r2SCAN+rVV10 gives Fddd TiGe2(111) on Fm-3m Mg2Sn(110) (remark: this method failed a lab check: work of separation) a work of interfacial separation of 1.25 J m-2.

r2SCAN+rVV10 predicts that a film of ZnAl2S4(111) (Fd-3m) on KTbS2(0001) (R-3m) has a work of interfacial separation of 1.03 J m-2, a minimum atom–atom distance between film and substrate of 2.18 Å and an interface dipole barrier of 3.04 eV.

r2SCAN+rVV10 gives a film of Mo3Ga(100) (Pm-3n) on Sb2S3(100) (Pnma) (remark: this method failed a lab check: work of separation) a work of interfacial separation of 2.47 J m-2.

r2SCAN+rVV10 gives a film of Ni3Ge(110) (Pm-3m) on CuAl(11-2) (C2/m) a work of interfacial separation of 4.39 J m-2, a minimum atom–atom distance between film and substrate of 2.29 Å and a contact potential of -0.11 eV.

r2SCAN+rVV10 gives a film of InSb(110) (F-43m) on InGaSb2(112) (P-4m2) [zincblende (110)], lattice match 2 a work of separation (WoS) of 1.16 J m-2, a d_min across the interface of 2.66 Å and an interface dipole potential step of -0.08 eV.

r2SCAN+rVV10 gives a film of AuSn(10-10) (P63/mmc) on SrIn2P2(0001) (P63/mmc) (remark: this method failed a lab check: work of separation) a work of interfacial separation of 1.43 J m-2.

r2SCAN+rVV10 gives a film of AuSn(0001) (P63/mmc) on BN(0001) (P63/mmc) (remark: this method failed a lab check: work of separation) a work of interfacial separation of 0.44 J m-2.

r2SCAN+rVV10 gives a film of YB6(110) (Pm-3m) on Dy2O2Te(103) (I4/mmm) (remark: this method failed a lab check: work of separation) a work of interfacial separation of 1.40 J m-2.

r2SCAN+rVV10 predicts that a film of TaN(100) (Fm-3m) on CdSe(10-10) (P63mc) (remark: this method failed a lab check: work of separation) has a work of interfacial separation of 0.96 J m-2.

r2SCAN+rVV10 predicts that a film of GaN(110) (F-43m) on InAs(110) (F-43m) has a work of interfacial separation of 1.21 J m-2, a minimum atom–atom distance between film and substrate of 2.25 Å and an interface dipole barrier of 0.19 eV.

r2SCAN+rVV10 gives Ni(111) on MgAl2O4(001) (spinel structure) (remark: this method failed a lab check: a work of adhesion's change between two substrates) a work of separation (WoS) of 1.03 J m-2, a work of adhesion (capped at twice the metal surface energy) of 1.03 J m-2 and a contact angle θ of 126 degrees.

r2SCAN+rVV10 predicts that Au(001) on a Sc2O3(110) substrate (remark: this method failed a lab check: a work of adhesion's change between two substrates) has a work of separation (WoS) of 0.93 J m-2, a work of adhesion (capped at twice the metal surface energy) of 0.93 J m-2 and a contact angle θ of 109 degrees.

r2SCAN+rVV10 predicts that Ti(0001) on a ReB2(10−10) substrate (remark: this method failed its lab check) has a work of separation (WoS) of 6.44 J m-2, a work of adhesion (capped at twice the metal surface energy) of 4.81 J m-2 and a contact angle θ of 0 degrees.

r2SCAN+rVV10 gives a film of Al(110) (Fm-3m) on AgAlS2(101) (I-42d) (remark: this method failed a lab check: work of separation) a work of interfacial separation of 1.36 J m-2.

r2SCAN+rVV10 gives K(110) on a ThO2(111) substrate (remark: this method failed a lab check: a work of adhesion's change between two substrates) a work of separation (WoS) of 0.24 J m-2, a work of adhesion (capped at twice the metal surface energy) of 0.24 J m-2 and a contact angle θ of 34 degrees.

r2SCAN+rVV10 gives a film of CoSi2(111) (Fm-3m) on HgIn(01-12) (R-3m) a work of interfacial separation of 1.55 J m-2, a minimum atom–atom distance between film and substrate of 2.62 Å and a contact potential of 1.20 eV.